Within r²SCAN+rVV10, an F atom (in F4Mo; bonded to Mo, and to Hf of the surface) of reacted MoF6 (split into F4Mo (on Hf and O) and 2 × F (on Hf)) on pristine (001) facet of m-HfO2 (adsorbed at a surface density of 0.95 × 10¹⁴ per cm²) (remark: the surface is metastable, as it has a lower form; other products may be lower) is found to have a bond distance R(F–Mo) of 1.99 angstrom, an adsorbate–substrate bond distance d(F–Hf) of 2.19 angstrom and a vertical position with respect to the top non-H surface atom prior to adsorption of 1.0 angstrom.